theta-alumina, fluorine incorporated on the oxygen sublattice next to gallium incorporated on the aluminum sublattice, global-minimum configuration found for each charge state by DD-r2SCAN (remark: not checked against measurements) -> relaxation volume for q = -1, EF at the VBM 7.0 Å3, relaxation volume ΔV_rel of the -1 charge state, Fermi energy at the conduction band edge -0.3 Å3, dΔE_f/dε for (001) in-plane biaxial strain (positive in tension), q = -1, εF = 0 at the VBM -141 meV/%, dE_f/dε (uniaxial stress ∥ [100], tensile ε > 0, q = -1, EF = E_VBM) -38 meV/%
rhombohedral perovskite lanthanum aluminate, calcium incorporated on the lanthanum sublattice next to magnesium incorporated on the aluminum sublattice, global-minimum configuration found for each charge state by DFT-HSE06 (remark: rough, as the host's stress is far from linear; the pair may not be bound; not checked against measurements) -> relaxation volume for q = -2, EF at the VBM 6.2 Å3, relaxation volume ΔV_rel of the -2 charge state, Fermi energy at the conduction band edge 9.1 Å3, dΔE_f/dε for (001) in-plane biaxial strain (positive in tension), q = -2, εF = 0 at the VBM -123 meV/%, dE_f/dε (uniaxial stress ∥ [100], tensile ε > 0, q = -2, EF = E_VBM) -27 meV/%
β-silicon nitride, germanium incorporated on the silicon sublattice next to a missing nitrogen atom, global-minimum configuration found for each charge state by DFT-r2SCAN (remark: not checked against measurements) -> relaxation volume for q = -1, EF at the VBM 1.0 Å3, relaxation volume ΔV_rel of the -1 charge state, Fermi energy at the conduction band edge -1.3 Å3, dΔE_f/dε for (001) in-plane biaxial strain (positive in tension), q = -1, εF = 0 at the VBM 162 meV/%, lowest slope of formation energy vs. tensile strain among defect orientations, uniaxial stress along [100], charge -1, Fermi level at the valence band maximum -3 meV/%, formation energy change per unit tensile strain under [100] uniaxial stress, highest value over orientations, q = -1, EF at the valence band maximum 102 meV/%
β-Ga2O3 [C2/m], F on O's site next to Fe on Ga's site, in its lowest form at each charge by DFT-r2SCAN (remark: the pair may not be bound; not checked against measurements) -> relaxation volume for q = +2, EF at the VBM 0.5 Å3, relaxation volume ΔV_rel of the +2 charge state, Fermi energy at the conduction band edge 14.9 Å3
zinc-blende GaAs [F-43m], interstitial Cr, in the lowest form on its migration path by DFT-PBEsol (remark: the same calculation in r2SCAN missed its lab check) -> relaxation volume for q = +1, EF at the VBM 12.0 Å3, relaxation volume ΔV_rel of the +1 charge state, Fermi energy at the conduction band edge 29.1 Å3
Ta [P42/mnm], interstitial H, another low site, H next to 4 Ta, 1.87 Å from the nearest ideal Ta site by DFT-r2SCAN (remark: rough, from a coarse k-mesh) -> defect relaxation volume 2.4 Å3
cubic calcium fluoride, germanium in an interstitial position, ground-state configuration along the migration path by DFT-r2SCAN (remark: not checked against measurements) -> V_rel (q = 0) 34.4 Å3
cubic niobium carbide [Fm-3m], N at a vacancy trap on the Nb sublattice, 5 Nb neighboring N, with off-lattice displacement of host C by DFT-r2SCAN (remark: rough, from a coarse k-mesh) -> defect relaxation volume -3.6 Å3
α-gallium nitride, zinc incorporated on the gallium sublattice next to zinc incorporated on the gallium sublattice, global-minimum configuration found for each charge state by DFT-HSE06 (remark: the pair may not be bound; not checked against measurements) -> relaxation volume for q = -2, EF at the VBM 4.6 Å3, relaxation volume ΔV_rel of the -2 charge state, Fermi energy at the conduction band edge -7.6 Å3, dΔE_f/dε for (001) in-plane biaxial strain (positive in tension), q = -2, εF = 0 at the VBM -45 meV/%, lowest slope of formation energy vs. tensile strain among defect orientations, uniaxial stress along [100], charge -2, Fermi level at the valence band maximum -16 meV/%, formation energy change per unit tensile strain under [100] uniaxial stress, highest value over orientations, q = -2, EF at the valence band maximum -14 meV/%
diamond cubic Si [Fd-3m], Se on Si's site next to interstitial F, in its lowest form at each charge by DFT-r2SCAN -> V_rel (q = 0) 15.0 Å3, minimum dE_f/dε over defect orientations for biaxial tensile strain in the (001) plane, charge state 0 -121 meV/%, (dE_f/dε_∥)_max over orientations, (001) biaxial strain, tension positive, q = 0 -102 meV/%, dE_f/dε for uniaxial stress ∥ [110] (ε > 0 in tension, q = 0, min. over orientations) -117 meV/%, highest slope of formation energy vs. tensile strain among defect orientations, uniaxial stress along [110], charge 0 4 meV/%
monoclinic zirconia, tantalum incorporated on the zirconium sublattice next to yttrium incorporated on the zirconium sublattice, global-minimum configuration found for each charge state by HSEsol (remark: not checked against measurements) -> V_rel (q = 0) 2.0 Å3, slope of the defect formation energy versus biaxial strain in the (001) plane (tensile positive) for charge state 0 -33 meV/%, dE_f/dε (uniaxial stress ∥ [100], tensile ε > 0, q = 0) -12 meV/%
monoclinic hafnium oxide, calcium incorporated on the hafnium sublattice next to sulfur incorporated on the oxygen sublattice, global-minimum configuration found for each charge state by DD-r2SCAN (remark: not checked against measurements) -> V_rel (q = 0) 18.4 Å3, slope of the defect formation energy versus biaxial strain in the (001) plane (tensile positive) for charge state 0 -338 meV/%, dE_f/dε (uniaxial stress ∥ [100], tensile ε > 0, q = 0) -237 meV/%
zincblende zinc telluride, aluminum incorporated on the zinc sublattice next to hydrogen in an interstitial position, global-minimum configuration found for each charge state by DD-r2SCAN (remark: not checked against measurements) -> V_rel (q = 0) 4.7 Å3, slope of the defect formation energy versus biaxial strain in the (001) plane (tensile positive) for charge state 0 -13 meV/%, dE_f/dε for uniaxial stress ∥ [110] (ε > 0 in tension, q = 0, min. over orientations) -12 meV/%, highest slope of formation energy vs. tensile strain among defect orientations, uniaxial stress along [110], charge 0 -1 meV/%
zincblende aluminum arsenide, carbon in an interstitial position, ground-state configuration along the migration path by DFT-r2SCAN (remark: a rival form or path lies close; not checked against measurements) -> relaxation volume for q = -2, EF at the VBM 4.1 Å3, relaxation volume ΔV_rel of the -2 charge state, Fermi energy at the conduction band edge 10.4 Å3
hexagonal vanadium disilicide [P6222], P at a vacancy trap on the Si sublattice, P adjacent to 5 V and 9 Si by DFT-r2SCAN (remark: rough, from a coarse k-mesh) -> defect relaxation volume -1.1 Å3
alpha-quartz silica [P3221], sulfur incorporated on the oxygen sublattice next to zirconium incorporated on the silicon sublattice, global-minimum configuration found for each charge state by DFT-HSE06 (remark: not checked against measurements) -> relaxation volume for q = +1, EF at the VBM 23.6 Å3, relaxation volume ΔV_rel of the +1 charge state, Fermi energy at the conduction band edge 40.4 Å3
zincblende gallium phosphide [F-43m], magnesium incorporated on the gallium sublattice next to tellurium incorporated on the phosphorus sublattice, global-minimum configuration found for each charge state by DFT-HSE06 (remark: not checked against measurements) -> V_rel (q = 0) 21.1 Å3, slope of the defect formation energy versus biaxial strain in the (001) plane (tensile positive) for charge state 0 -132 meV/%, dE_f/dε for uniaxial stress ∥ [110] (ε > 0 in tension, q = 0, min. over orientations) -74 meV/%, highest slope of formation energy vs. tensile strain among defect orientations, uniaxial stress along [110], charge 0 -55 meV/%
w-aluminum nitride, calcium incorporated on the aluminum sublattice next to oxygen incorporated on the nitrogen sublattice, global-minimum configuration found for each charge state by DFT-r2SCAN (remark: not checked against measurements) -> V_rel (q = 0) 10.3 Å3, slope of the defect formation energy versus biaxial strain in the (001) plane (tensile positive) for charge state 0 -260 meV/%, dE_f/dε for uniaxial stress ∥ [100] (ε > 0 in tension, q = 0, min. over orientations) -105 meV/%, highest slope of formation energy vs. tensile strain among defect orientations, uniaxial stress along [100], charge 0 -69 meV/%
ZB indium phosphide, beryllium incorporated on the indium sublattice next to magnesium incorporated on the indium sublattice, global-minimum configuration found for each charge state by DD-r2SCAN (remark: the pair may not be bound) -> relaxation volume for q = -2, EF at the VBM -26.5 Å3, relaxation volume ΔV_rel of the -2 charge state, Fermi energy at the conduction band edge -54.6 Å3, biaxial strain coefficient of the defect formation energy ((001) plane, tensile positive), lowest value over all orientations, charge state -2, Fermi energy at the valence-band edge 100 meV/%, upper bound over defect orientations of the formation energy change per unit tensile biaxial strain in the (001) plane, charge -2, Fermi level at VBM 110 meV/%, lowest slope of formation energy vs. tensile strain among defect orientations, uniaxial stress along [110], charge -2, Fermi level at the valence band maximum 48 meV/%, formation energy change per unit tensile strain under [110] uniaxial stress, highest value over orientations, q = -2, EF at the valence band maximum 55 meV/%
hexagonal lanthanum oxide [P-3m1], calcium incorporated on the lanthanum sublattice next to a missing lanthanum atom, ground-state configuration along the migration path by DFT-r2SCAN (remark: the pair may not be bound; a rival form or path lies close; an unsure charge correction; not checked against measurements) -> relaxation volume for q = -4, EF at the VBM 6.8 Å3, relaxation volume ΔV_rel of the -4 charge state, Fermi energy at the conduction band edge 5.7 Å3
cubic Y2O3 [Ia-3], Al on Y's site next to F on O's site, in its lowest form at each charge by DFT-HSE06 (remark: not checked against measurements) -> relaxation volume for q = -1, EF at the VBM 2.2 Å3, relaxation volume ΔV_rel of the -1 charge state, Fermi energy at the conduction band edge -2.5 Å3, biaxial strain coefficient of the defect formation energy ((001) plane, tensile positive), lowest value over all orientations, charge state -1, Fermi energy at the valence-band edge -39 meV/%, upper bound over defect orientations of the formation energy change per unit tensile biaxial strain in the (001) plane, charge -1, Fermi level at VBM 0 meV/%, lowest slope of formation energy vs. tensile strain among defect orientations, uniaxial stress along [110], charge -1, Fermi level at the valence band maximum -73 meV/%, formation energy change per unit tensile strain under [110] uniaxial stress, highest value over orientations, q = -1, EF at the valence band maximum 62 meV/%
zircon-type hafnium silicate, cobalt incorporated on the hafnium sublattice, global-minimum configuration found for each charge state by DFT-HSE06 (remark: not checked against measurements) -> V_rel (q = 0) -3.1 Å3
zircon-type ZrSiO4, fluorine incorporated on the oxygen sublattice next to lanthanum incorporated on the zirconium sublattice, global-minimum configuration found for each charge state by DFT-HSE06 (remark: not checked against measurements) -> relaxation volume for q = +1, EF at the VBM 18.2 Å3, relaxation volume ΔV_rel of the +1 charge state, Fermi energy at the conduction band edge 22.6 Å3
MgO [Fm-3m], Li on Mg's site next to Na on Mg's site, in its lowest form at each charge by DD-r2SCAN (remark: not checked against measurements) -> relaxation volume for q = -1, EF at the VBM 6.2 Å3, relaxation volume ΔV_rel of the -1 charge state, Fermi energy at the conduction band edge -4.2 Å3
hexagonal Ta2AlC [P63/mmc], B_i diffusion, B on the C site with that atom kicked out in the ground state, at the highest saddle point for 3D diffusion, where B has 2 C and 1 Ta neighbors by DFT-r2SCAN (remark: rough, from a coarse k-mesh) -> defect relaxation volume 8.8 Å3
bixbyite In2O3 [Ia-3], Ga on In's site next to interstitial F, in its lowest form at each charge by DFT-HSE06 (remark: not checked against measurements) -> relaxation volume for q = -1, EF at the VBM -1.4 Å3, relaxation volume ΔV_rel of the -1 charge state, Fermi energy at the conduction band edge -7.4 Å3, biaxial strain coefficient of the defect formation energy ((001) plane, tensile positive), lowest value over all orientations, charge state -1, Fermi energy at the valence-band edge 11 meV/%, upper bound over defect orientations of the formation energy change per unit tensile biaxial strain in the (001) plane, charge -1, Fermi level at VBM 22 meV/%, lowest slope of formation energy vs. tensile strain among defect orientations, uniaxial stress along [110], charge -1, Fermi level at the valence band maximum -30 meV/%, formation energy change per unit tensile strain under [110] uniaxial stress, highest value over orientations, q = -1, EF at the valence band maximum 38 meV/%
C-type scandium oxide, zinc incorporated on the scandium sublattice next to a missing scandium atom, ground-state configuration along the migration path by DFT-r2SCAN (remark: the pair may not be bound; a rival form or path lies close; an unsure charge correction; not checked against measurements) -> relaxation volume for q = -4, EF at the VBM 11.7 Å3, relaxation volume ΔV_rel of the -4 charge state, Fermi energy at the conduction band edge 6.4 Å3
hexagonal molybdenum monocarbide [P-6m2], F at a vacancy trap on the Mo sublattice, F environment: 5 Mo + 4 C, off-lattice host C by DFT-r2SCAN (remark: rough, from a coarse k-mesh) -> defect relaxation volume 1.4 Å3
B2 ruthenium aluminide, phosphorus incorporated on the ruthenium sublattice by DFT-PBEsol (remark: not checked against measurements) -> defect relaxation volume 2.2 Å3, strain derivative of the formation energy under tensile biaxial strain in the (001) plane -32 meV/%, dE_f/dε (uniaxial stress ∥ [100], tensile ε > 0) -11 meV/%
rutile tin dioxide, nitrogen incorporated on the oxygen sublattice next to zinc incorporated on the tin sublattice, global-minimum configuration found for each charge state by DD-r2SCAN (remark: not checked against measurements) -> V_rel (q = 0) 3.0 Å3
4H-silicon carbide, aluminum incorporated on the silicon sublattice next to a silicon-on-carbon antisite, global-minimum configuration found for each charge state by DFT-r2SCAN (remark: not checked against measurements) -> V_rel (q = 0) 17.2 Å3, slope of the defect formation energy versus biaxial strain in the (001) plane (tensile positive) for charge state 0 -573 meV/%, dE_f/dε (uniaxial stress ∥ [100], tensile ε > 0, q = 0) -229 meV/%
zincblende boron arsenide, beryllium incorporated on the boron sublattice, global-minimum configuration found for each charge state by DD-r2SCAN (remark: not checked against measurements) -> relaxation volume for q = -1, EF at the VBM 5.4 Å3, relaxation volume ΔV_rel of the -1 charge state, Fermi energy at the conduction band edge 6.5 Å3, dΔE_f/dε for (001) in-plane biaxial strain (positive in tension), q = -1, εF = 0 at the VBM -76 meV/%, dE_f/dε (uniaxial stress ∥ [110], tensile ε > 0, q = -1, EF = E_VBM) -37 meV/%